Task: estimate the MACE-MPA-0 (machine-learned potential) result for MgLu2B6 [P63/mmc].
Answer: S-wave velocity of the polycrystalline material 4.463 km s⁻¹ and elastic Debye temperature θ_D 665.8 K

Task: estimate the DFT-PBEsol result for ScNiC2 [Amm2].
Answer: S-wave velocity of the polycrystalline material 4.531 km s⁻¹ and elastic Debye temperature θ_D 687.8 K

Task: estimate the PET-OMat-S (machine-learned potential) result for SrCoGaO6 [P-31c].
Answer: S-wave velocity of the polycrystalline material 2.627 km s⁻¹ and elastic Debye temperature θ_D 370.6 K

Q: What does PET-OMat-S (machine-learned potential) give for orthorhombic HfTi2Pt4Sb4 [#40]?
A: The S-wave velocity of the polycrystalline material is 2.153 km s⁻¹ and the elastic Debye temperature θ_D is 254.9 K.

Task: estimate the DFT-PBEsol result for Mn2GeSe4 [I-42m].
Answer: S-wave velocity of the polycrystalline material 1.672 km s⁻¹ and elastic Debye temperature θ_D 192.9 K

Q: What does DFT-r2SCAN give for orthorhombic Cs2AuP [#63]?
A: The S-wave velocity of the polycrystalline material is 0.999 km s⁻¹ and the elastic Debye temperature θ_D is 102.2 K.

Q: What does DFT-r2SCAN give for tetragonal InAlB2As4 [#121]?
A: The S-wave velocity of the polycrystalline material is 3.428 km s⁻¹ and the elastic Debye temperature θ_D is 422.4 K.

Q: What does DFT-PBEsol give for RhCo5 [P-62m]?
A: The S-wave velocity of the polycrystalline material is 3.374 km s⁻¹ and the elastic Debye temperature θ_D is 503.5 K.

Task: estimate the DFT-r2SCAN result for monoclinic Ba2SrMgS4 [#10].
Answer: S-wave velocity of the polycrystalline material 2.625 km s⁻¹ and elastic Debye temperature θ_D 288.0 K

Q: What does PET-OMAD-S (machine-learned potential) give for orthorhombic Cd2HfZrN4 [#74] (Imma-type order, 62% pairs of dissimilar atoms)?
A: The S-wave velocity of the polycrystalline material is 3.029 km s⁻¹ and the elastic Debye temperature θ_D is 436.5 K.

Task: estimate the DFT-PBEsol result for tetragonal Np2Rh2Zn [#127].
Answer: S-wave velocity of the polycrystalline material 1.528 km s⁻¹ and elastic Debye temperature θ_D 193.8 K

Q: What does DFT-PBEsol give for tetragonal Ca2Cr2O5 [#123] (remark: not the ground state)?
A: The S-wave velocity of the polycrystalline material is 3.593 km s⁻¹ and the elastic Debye temperature θ_D is 532.3 K.

Q: What does DFT-PBEsol give for fergusonite yttrium orthoniobate [#15]?
A: The S-wave velocity of the polycrystalline material is 3.463 km s⁻¹ and the elastic Debye temperature θ_D is 502.5 K.

Q: What does DFT-r2SCAN give for tetragonal ZrTaCoSi2 [#119]?
A: The S-wave velocity of the polycrystalline material is 2.810 km s⁻¹ and the elastic Debye temperature θ_D is 373.3 K.

Q: What does DFT-PBEsol give for Ir4Sb4TeS3 [R3]?
A: The S-wave velocity of the polycrystalline material is 2.885 km s⁻¹ and the elastic Debye temperature θ_D is 356.2 K.

Q: What does MACE-MPA-0 (machine-learned potential) give for cubic Sc4GeTe3 [#221] (Immm-type order, 50% pairs of dissimilar atoms)?
A: The S-wave velocity of the polycrystalline material is 2.651 km s⁻¹ and the elastic Debye temperature θ_D is 301.8 K.

Task: estimate the DFT-PBEsol result for orthorhombic Ga2Al4AsSb5 [#25].
Answer: S-wave velocity of the polycrystalline material 2.591 km s⁻¹, elastic Debye temperature θ_D 282.6 K and hole conductivity effective mass (directional harmonic mean) 0.132 m_e

Q: What does EAM (force field) give for FePt3Ni2 [P1] (P1 order)?
A: The S-wave velocity of the polycrystalline material is 1.739 km s⁻¹ and the elastic Debye temperature θ_D is 250.9 K.

Task: estimate the DFT-PBEsol result for TaMn4Mo5 [P4/mmm].
Answer: S-wave velocity of the polycrystalline material 2.459 km s⁻¹ and elastic Debye temperature θ_D 344.7 K

Task: estimate the MACE-MPA-0 (machine-learned potential) result for cubic Mo2RuNiSi2 [#216].
Answer: S-wave velocity of the polycrystalline material 2.833 km s⁻¹ and elastic Debye temperature θ_D 380.3 K

Task: estimate the PET-OMAD-S (machine-learned potential) result for hexagonal ordered Hf0.75Ti0.25P [#187] (P-6m2-type order, 50% pairs of dissimilar atoms).
Answer: S-wave velocity of the polycrystalline material 3.050 km s⁻¹ and elastic Debye temperature θ_D 393.5 K

Q: What does DFT-r2SCAN give for hexagonal MnCoP [#189]?
A: The S-wave velocity of the polycrystalline material is 3.948 km s⁻¹ and the elastic Debye temperature θ_D is 580.3 K.

Q: What does PET-OMat-S (machine-learned potential) give for tetragonal AlGaSSe2 [#78]?
A: The S-wave velocity of the polycrystalline material is 2.344 km s⁻¹ and the elastic Debye temperature θ_D is 252.8 K.

Q: What does DFT-PBEsol give for monoclinic Si3CSe8 [#5]?
A: The S-wave velocity of the polycrystalline material is 1.394 km s⁻¹ and the elastic Debye temperature θ_D is 151.8 K.